Within optB88-vdW//rev-vdW-DF2, Ru(EtCp)(dmpd) adsorbed on Ru(10-15) precovered with 5.9 NH per nm² (1.69 nm² cell, dmpd: 2,4-dimethylpentadienyl) (remark: the same calculation in rev-vdW-DF2 missed its lab check on clean surfaces; the layer rearranges into a higher form than its reference, and a lower one may exist; the search may have missed a lower arrangement of the layer) is found to have an adsorption energy (negative if bound) of -2.16 eV and a change in adsorption energy from the clean surface (positive if weaker) of 2.02 eV.